Simulation summary

C15 Ni2Sc; r²SCAN (remark: doubtful: the average over energy may be far from the value at the Fermi level itself, and can even change the other way); density of electronic states g(E) within roughly 0.4 eV on either side of the Fermi level 0.766 states/eV per atom
B2 NiAl (space group Pm-3m), Bi substituting for Ni, 1 in 16; GGA-PBEsol; density of electronic states g(E) within roughly 0.4 eV on either side of the Fermi level 0.376 states/eV per atom
PtTaZn2 (space group No. 99), tungsten at the tantalum position (WTa), 1 of 8 replaced; r2SCAN+rVV10; density of electronic states g(E) within roughly 0.4 eV on either side of the Fermi level 0.298 states/eV per atom
ordered HfPtSe2.5Te1.5 (space group No. 6), neutral fluorine at an interstitial site (F(i)), 24-atom supercell; GGA-PBEsol; density of electronic states g(E) within roughly 0.4 eV on either side of the Fermi level 0.239 states/eV per atom
Mo11W (space group No. 71); HISS; density of electronic states g(E) within roughly 0.4 eV on either side of the Fermi level 0.392 states/eV per atom
Al4CaIrSi2 (space group No. 123), tantalum at the calcium position (TaCa), 1 of 4 replaced; HSE12s+SOC; density of electronic states g(E) within roughly 0.4 eV on either side of the Fermi level 0.254 states/eV per atom
SrCuAs (space group P-6m2); HSE06; density of electronic states g(E) within roughly 0.4 eV on either side of the Fermi level 0.095 states/eV per atom
MnSe8Ti4 (space group No. 119), neutral selenium monovacancy (VSe) (3-fold site), 26-atom supercell; GGA-PBEsol; density of electronic states g(E) within roughly 0.4 eV on either side of the Fermi level 0.625 states/eV per atom; spin polarisation in the vicinity of the Fermi level 7.39 %; total spin magnetic moment of the cell 10.85 Bohr magnetons; maximum local spin moment 3.989 Bohr magnetons
PdPt5AlIn (space group Immm); GGA-PBEsol; density of electronic states g(E) within roughly 0.4 eV on either side of the Fermi level 0.665 states/eV per atom; G_VRH 82.41 GPa; isotropic Young's modulus in the Voigt–Reuss–Hill (VRH) scheme 221.0 GPa; ω_max(Γ) of the simulation cell 221.2 1/cm; enthalpy of mixing ΔH_mix from the Fm-3m end members Pd6AlIn and Pt6AlIn -4.591 meV per atom; Poisson's ratio from the Hill-averaged bulk and shear moduli 0.341
Ga4Mo3 (space group No. 71); rev-vdW-DF2; density of electronic states g(E) within roughly 0.4 eV on either side of the Fermi level 0.573 states/eV per atom
CoPt14V (space group No. 123), neutral cobalt antisite on the platinum site (Co(Pt)) (site 3 of 5), 32-atom supercell; EV93; density of electronic states g(E) within roughly 0.4 eV on either side of the Fermi level 1.236 states/eV per atom; spin polarisation in the vicinity of the Fermi level -9.05 %; maximum local spin moment 2.153 Bohr magnetons
AgIn (space group No. 191); LDA; density of electronic states g(E) within roughly 0.4 eV on either side of the Fermi level 0.355 states/eV per atom
Bi6LaY5 (space group No. 12), germanium at the bismuth position (GeBi) (site 2 of 2), 1 of 18 replaced; r²SCAN; density of electronic states g(E) within roughly 0.4 eV on either side of the Fermi level 0.161 states/eV per atom
Al2BaSn2 (space group No. 129); N12; density of electronic states g(E) within roughly 0.4 eV on either side of the Fermi level 0.401 states/eV per atom
ZrTi3Ge3Si5 (space group P2), Al substituting for Ge (next to 2 Ge, 7 Si, 3 Ti and 2 Zr), 1 in 9; LDA; density of electronic states g(E) within roughly 0.4 eV on either side of the Fermi level 0.406 states/eV per atom
rock-salt HfN (space group Fm-3m); PBEsol+SOC; density of electronic states g(E) within roughly 0.4 eV on either side of the Fermi level 0.290 states/eV per atom